Computed values

- Mn2CoPd8 [C2/m]: DFT-PBEsol average bond length from Mn to its 12 closest atoms 2.690 angstrom
- rock-salt manganese mononitride [Fm-3m], niobium on the manganese site (NbMn), substituted fraction x = 1/16: DFT (r2SCAN) (remark: not the ground state) ΔE_sub -1.32 eV
- tetragonal triuranium silicide, (1 0 1) surface, 4.8 Å thick film: DFT-PBEsol mean density of states in a window of roughly ±0.2 eV centred on E_F 2.772 states/eV per atom
- LaNi4Ge2 [I4/mcm], (1 0 1) surface, 5.2 Å thick film: MACE-MPA-0 (machine-learned potential) surface energy 1.20 J/m^2
- Ti2Rh3Cu, (10-10) film, about 7 Å thick ({211} on the underlying cubic axes), with Mn for the outermost Cu: DFT-PBEsol net spin moment 0.32 μB/atom
- LaAu10Ag2 [P-1], neutral lanthanum self-interstitial (La_i), 26-atom simulation cell, with respect to the elemental phases: PET-MAD-S 1.6 (machine-learned potential) formation enthalpy 0.54 eV
- Zr7In [Fm-3m], neutral vacant zirconium site (VZr) (next to 2 In and 10 Zr), 32-atom supercell: hybrid DFT (HSE06) mean density of states in a window of roughly ±0.4 eV centred on E_F 1.043 states/eV per atom
- CoSn4 [P4/nbm], (1 0 0) surface, 6.2 Å thick film: DFT (r2SCAN) work function Φ 4.44 eV